First-principles data

crystal & symmetry & system & theory & remark & formation energy per atom [eV atom⁻¹] & measured \\
\hline
ordered Hf$_{0.5}$Ti$_{2.5}$Si$_{2}$ & P4/m, #83 & - & SOGGA & - & -0.88 & - \\
Zr$_{8}$Sn & I4/mmm, #139 & - & GGA-PBEsol & - & -0.19 & - \\
W$_{2}$MoSi$_{5}$C$_{8}$ & R3m, #160 & - & r²SCAN & - & 0.09 & - \\
Zn$_{4}$Ga$_{6}$AlIn$_{5}$ & C2/m, #12 & - & MACE-MPA-0 (machine-learned potential) & - & 0.07 & - \\
BeZn3Te3S & R3m & - & SCAN+rVV10 & doubtful: the cell isn't fully relaxed & -0.53 & - \\
Cs$_{2}$K$_{4}$I$_{5}$Br & Amm2, #38 & - & MS-PBEl & doubtful: it includes the strain energy of another functional's geometry & -1.63 & - \\
Ti$_{3}$PN & Cmcm, #63 & - & PET-MAD-S 1.6 (machine-learned potential) & - & -1.55 & - \\
InGaAs2 & Cmmm & - & HSE & - & -0.33 & - \\
RuRh2Pt6 & C2/m & - & r2SCAN-L & - & 0.00 & - \\
Pt$_{2}$Te$_{2}$Se$_{5}$S$_{3}$ & P1, #1 & - & PET-OMat-S (machine-learned potential) & doubtful: it includes the strain energy of another functional's geometry & -0.10 & - \\
ordered Ba$_{1.5}$Ca$_{0.5}$Mg & P4/mmm, #123 & - & GGA-PBEsol & - & -0.04 & - \\
CaB2N3H13 & P21/c & - & rMS-RPBEl & doubtful: it includes the strain energy of another functional's geometry & -0.33 & - \\
Ca2ScAgTe4 & P2/m & - & r²SCAN & - & -1.35 & - \\
Na$_{5}$InO$_{4}$ & Pmmn, #59 & - & r2SCAN+D4 & - & -1.58 & - \\
Rb$_{2}$PdH$_{4}$ & P4$_{2}$/mnm, #136 & - & BEEF-vdW & doubtful: it includes the strain energy of another functional's geometry & -0.25 & - \\
Ba$_{3}$Al$_{4}$ & Immm, #71 & - & GGA-PBEsol & - & -0.14 & - \\
B2CV6 & R-3 & - & r²SCAN & - & -0.35 & - \\
HfNbCSn & P6$_{3}$mc, #186 & - & r2SCAN+SOC & doubtful: it includes the strain energy of another functional's geometry & -0.68 & - \\
InSe$_{3}$ & P1, #1 & freestanding sheet, 1 layer & r2SCAN+D3(BJ)-ATM & - & -0.29 & - \\
CaMg$_{5}$Cu$_{2}$ & Immm, #71 & - & LDA & - & -0.06 & - \\
Mn$_{7}$CrCo$_{4}$Ge$_{4}$ & P-43m, #215 & - & GGA-PBEsol & doubtful & -0.19 & - \\
Ta$_{2}$CSeTe & P3m1, #156 & freestanding sheet, 1 layer & PET-OMAD-S (machine-learned potential) & doubtful: it includes the strain energy of another functional's geometry & -0.67 & - \\
V$_{2}$CrPd & Ama2, #40 & - & GGA-PBEsol & - & -0.05 & - \\
Ba$_{2}$SrAu$_{3}$O$_{6}$ & C2/m, #12 & - & r2SCAN+D3(BJ)-ATM & - & -1.50 & - \\
Hf$_{2}$NbTe$_{6}$ & C2/m, #12 & - & OFR2 & doubtful: it includes the strain energy of another functional's geometry & -0.74 & - \\
Ta$_{3}$Pt$_{4}$ & I4/mmm, #139 & - & HSE & doubtful: it includes the strain energy of another functional's geometry & -0.84 & - \\
WMo9 & P4/mmm & - & optPBE-vdW & doubtful: it includes the strain energy of another functional's geometry & 0.00 & - \\
Cr$_{4}$Ru$_{8}$BeSn$_{3}$ & Pm-3m, #221 & - & GGA-PBEsol & not the ground state & -0.01 & - \\
RuO2 & C2/m & - & r2SCAN+rVV10 & - & -1.13 & RuO2 (P42/mnm): formation enthalpy -72.8 kcal/mol (298 K) \\
NbSn$_{2}$S$_{6}$ & C2/m, #12 & - & PET-OMAD-S (machine-learned potential) & doubtful: it includes the strain energy of another functional's geometry & -0.59 & - \\
AuZnGe & F-43m & - & GGA-PBEsol & - & -0.09 & - \\
ordered In$_{0.8}$Ga$_{0.2}$N & Imm2, #44 & - & rev-vdW-DF2 & doubtful: it includes the strain energy of another functional's geometry & -0.09 & - \\